[LAK on r2SCAN geometries] Mo-substituted α-Ga₂O₃ (R-3c) ([Mo] = 2.6×10²¹ cm⁻³, 6.25% of Ga sites), neutral dopants in a periodic supercell, undoped r2SCAN lattice parameters, without SOC (remark: not checked against measurements): average energy of the spin-majority Mo d-derived level within the conduction band, referenced to the valence-band maximum = 7.12 eV, bottom of the majority-spin Mo d level in the conduction band, above the valence band edge = 6.81 eV, maximum energy of the majority-spin Mo d-like conduction-band resonance above E_VBM = 7.55 eV, occupancy of the Mo d level in the conduction band, majority spin = 0.0 %, Mo character of the majority spin Mo d-derived conduction-band level = 45 %